DFT results

Task: estimate the r²SCAN + spin-orbit coupling result for holes in Sr3WN4 (space group Pmn21).
Answer: thermoelectric power at 600 K and a carrier density of 1e+18 cm⁻³ 736 μV/K, thermoelectric power at 600 K and a carrier density of 1e+19 cm⁻³ 538 μV/K, thermoelectric power at 600 K and a carrier density of 1e+20 cm⁻³ 343 μV/K and thermoelectric power at 600 K and a carrier density of 1e+21 cm⁻³ 172 μV/K

Q: What does HSE06 + spin-orbit coupling give for electrons in La3Ga4Cl (space group I4/mcm)?
A: The thermoelectric power at 600 K and a carrier density of 1e+18 cm⁻³ is -3 μV/K, the thermoelectric power at 600 K and a carrier density of 1e+19 cm⁻³ is -3 μV/K, the thermoelectric power at 600 K and a carrier density of 1e+20 cm⁻³ is -3 μV/K and the thermoelectric power at 600 K and a carrier density of 1e+21 cm⁻³ is 4 μV/K.

Task: estimate the HSE06 + spin-orbit coupling result for electrons in PtS (space group P42/mmc).
Answer: thermoelectric power at 600 K and a carrier density of 1e+18 cm⁻³ -590 μV/K, thermoelectric power at 600 K and a carrier density of 1e+19 cm⁻³ -393 μV/K, thermoelectric power at 600 K and a carrier density of 1e+20 cm⁻³ -208 μV/K and thermoelectric power at 600 K and a carrier density of 1e+21 cm⁻³ -83 μV/K

Task: estimate the r²SCAN + spin-orbit coupling result for electrons in RbCu2VS4 (space group Ama2) (remark: The undoped crystal's own electrons and holes change the coefficient by 10 μV/K or more up to 10¹⁹ per cm³ at 900 K, and the second set's often at heavier doping and lower temperature too. Those values hang on the gap, and on giving electrons and holes the same relaxation time. r2SCAN usually makes a gap too narrow. HSE06 gives these bands a gap of 2.13 eV; The electrons are so heavy that they may hop rather than move in bands, which the calculation assumes).
Answer: thermoelectric power at 600 K and a carrier density of 1e+18 cm⁻³ -798 μV/K, thermoelectric power at 600 K and a carrier density of 1e+19 cm⁻³ -600 μV/K, thermoelectric power at 600 K and a carrier density of 1e+20 cm⁻³ -402 μV/K and thermoelectric power at 600 K and a carrier density of 1e+21 cm⁻³ -207 μV/K